Task: estimate the r2SCAN result for Cu2Au6Al (P42/mnm).
Answer: volume-normalised absorption cross-section of a small spherical particle in water over 400–700 nm 27 μm²/μm³ and volume-normalised absorption cross-section of a small spherical particle in water over 700–1350 nm 1.7 μm²/μm³